DFT (PBEsol) run on bismuth cluster containing 6 atoms, supported on tungsten(110), lowest-lying isomer found, unreacted with the support (remark: the same calculation in r2SCAN+rVV10 missed its lab check) finished: binding energy per atom against isolated adatoms (positive if bound) = -0.01 eV, energy to detach one atom as an isolated adatom = 0.22 eV, binding energy per atom against free atoms (positive if bound) = 4.64 eV, energy to split into adsorbed clusters of 3 and 3 atoms = 0.37 eV
RPBE run on adsorbed Pt 6-mer on O-modified Ru(0001) (2×2 adlayer, θ = 1/4, hcp threefold sites), lowest-lying isomer found, unreacted with the support (remark: the same calculation in r2SCAN+rVV10 missed its lab check; a larger cell may hold a lower, longer shape; rests on an intact structure that is metastable against reacting with the surface) finished: binding energy per atom against isolated adatoms (positive if bound) = 0.24 eV, energy to detach one atom as an isolated adatom = 0.31 eV, energy per atom relative to the bulk metal = 0.67 eV, binding energy per atom against free atoms (positive if bound) = 4.16 eV, energy to split into adsorbed clusters of 4 and 2 atoms = 0.37 eV, energy to split into adsorbed clusters of 3 and 3 atoms = 0.29 eV
rev-vdW-DF2 run on Cu 5-atom cluster on dimerized Si(100)-(2×1) carrying a single H on every dimer atom, lowest-lying isomer found, unreacted with the support (remark: the same calculation in r2SCAN+rVV10 missed its lab check; an atom lies within the surface; includes the cost of raising sunken adatoms to the surface; rests on an intact structure that is metastable against reacting with the surface) finished: binding energy per atom against isolated adatoms (positive if bound) = 0.64 eV, energy to detach one atom as an isolated adatom = 0.85 eV
DFT (PBEsol) run on Co_2 cluster on uncovered β-Mo2N(001), lowest-lying isomer found, unreacted with the support (remark: the same calculation in r2SCAN+rVV10 missed its lab check; rests on an intact structure that is metastable against reacting with the surface; its magnetic state differs between methods) finished: binding energy per atom against isolated adatoms (positive if bound) = 0.03 eV, energy to detach one atom as an isolated adatom = 0.06 eV, energy per atom relative to the bulk metal = 1.08 eV, binding energy per atom against free atoms (positive if bound) = 4.74 eV
rev-vdW-DF2 run on Rh_2 cluster supported on a MoTe2 monolayer, lowest-lying isomer found, unreacted with the support (remark: the same calculation in r2SCAN+rVV10 missed its lab check; an atom lies within the surface; a much lower form may have been missed) finished: binding energy per atom against isolated adatoms (positive if bound) = 0.78 eV, energy to detach one atom as an isolated adatom = 1.55 eV, energy per atom relative to the bulk metal = 1.96 eV, binding energy per atom against free atoms (positive if bound) = 4.15 eV
rev-vdW-DF2 run on a 3-atom Zn cluster on bare AlN(10-10), lowest form found, unreacted with the surface (remark: the same calculation in r2SCAN+rVV10 missed its lab check; the flat form isn't level) finished: binding energy per atom against isolated adatoms (positive if bound) = 0.03 eV, energy to detach one atom as an isolated adatom = 0.12 eV, energy per atom relative to the bulk metal = 0.33 eV, binding energy per atom against free atoms (positive if bound) = 0.78 eV
r2SCAN+rVV10 run on Ta_2 cluster on the clean distorted cubic TaN(100) surface, lowest-lying isomer found, unreacted with the support (remark: this method missed its lab check; rests on an intact structure that is metastable against reacting with the surface; the slab's magnetism may be an artefact; a soft, vacancy-free slab, unlike the real crystal) finished: binding energy per atom against isolated adatoms (positive if bound) = 0.92 eV, energy to detach one atom as an isolated adatom = 1.84 eV, energy per atom relative to the bulk metal = 2.29 eV, binding energy per atom against free atoms (positive if bound) = 6.01 eV
DFT (PBEsol) run on Cu_3 on clean TiN(100), lowest-lying isomer found, unreacted with the support (remark: the same calculation in r2SCAN+rVV10 missed its lab check) finished: binding energy per atom against isolated adatoms (positive if bound) = 0.72 eV, energy to detach one atom as an isolated adatom = 0.98 eV, energy per atom relative to the bulk metal = 1.44 eV, binding energy per atom against free atoms (positive if bound) = 2.64 eV
DFT (PBEsol) run on Ti_4 cluster supported on a WS2 monolayer, lowest-lying isomer found, unreacted with the support (remark: the same calculation in r2SCAN+rVV10 missed its lab check) finished: binding energy per atom against isolated adatoms (positive if bound) = 1.57 eV, energy per atom relative to the bulk metal = 1.74 eV, binding energy per atom against free atoms (positive if bound) = 4.08 eV
r2SCAN+rVV10 run on a 2-atom Ru cluster on bare ZrN(100), lowest form found, unreacted with the surface (remark: this method missed its lab check) finished: binding energy per atom against isolated adatoms (positive if bound) = 0.32 eV, energy to detach one atom as an isolated adatom = 0.64 eV, energy per atom relative to the bulk metal = 1.81 eV, binding energy per atom against free atoms (positive if bound) = 4.86 eV
HSE06+D3(BJ)//r2SCAN+rVV10 run on In_4 on α-cristobalite SiO2(101) with 4.9 F/nm², lowest-lying isomer found, unreacted with the support (remark: the same calculation in r2SCAN+rVV10 missed its lab check) finished: binding energy per atom against isolated adatoms (positive if bound) = 1.00 eV, binding energy per atom against free atoms (positive if bound) = 1.41 eV, energy to split into adsorbed clusters of 2 and 2 atoms = 1.80 eV
HSE06+D3(BJ)//r2SCAN+rVV10 run on 2-atom Ru cluster on chlorinated monoclinic HfO2(-111), with 2.3 terminal Cl and 6.9 bridging Cl per nm², lowest-energy isomer located, incl. any surface reaction (remark: the same calculation in r2SCAN+rVV10 missed its lab check; may include a change of the surface itself; it reacts with the surface, and a lower structure may well be missing) finished: binding energy per atom against isolated adatoms (positive if bound) = 0.02 eV, binding energy per atom against free atoms (positive if bound) = 3.33 eV
rev-vdW-DF2 run on Rh_4 on clean MgO(100), lowest-lying isomer found, unreacted with the support (remark: the same calculation in r2SCAN+rVV10 missed its lab check) finished: binding energy per atom against isolated adatoms (positive if bound) = 1.75 eV, energy to detach one atom as an isolated adatom = 2.69 eV, energy per atom relative to the bulk metal = 2.64 eV, binding energy per atom against free atoms (positive if bound) = 3.47 eV, energy to split into adsorbed clusters of 2 and 2 atoms = 3.30 eV
r2SCAN+rVV10 run on nickel cluster containing 6 atoms, supported on rhodium(111), lowest-lying isomer found, unreacted with the support (remark: this method missed its lab check; the slab's magnetism may be an artefact) finished: binding energy per atom against isolated adatoms (positive if bound) = 0.53 eV, energy to detach one atom as an isolated adatom = 0.84 eV, energy per atom relative to the bulk metal = 0.54 eV, binding energy per atom against free atoms (positive if bound) = 4.30 eV, energy to split into adsorbed clusters of 4 and 2 atoms = 1.38 eV, energy to split into adsorbed clusters of 3 and 3 atoms = 1.07 eV
r2SCAN+rVV10 run on 2-atom Cu cluster on bare hexagonal La2O3(0001), lowest-lying isomer found, unreacted with the support (remark: this method missed its lab check) finished: binding energy per atom against isolated adatoms (positive if bound) = 0.84 eV, energy to detach one atom as an isolated adatom = 1.69 eV, energy per atom relative to the bulk metal = 1.89 eV, binding energy per atom against free atoms (positive if bound) = 2.24 eV
DFT (PBEsol) run on antimony cluster containing 2 atoms, supported on molybdenum(110), lowest-lying isomer found, unreacted with the support (remark: the same calculation in r2SCAN+rVV10 missed its lab check) finished: binding energy per atom against isolated adatoms (positive if bound) = -0.08 eV, energy to detach one atom as an isolated adatom = -0.16 eV, binding energy per atom against free atoms (positive if bound) = 4.95 eV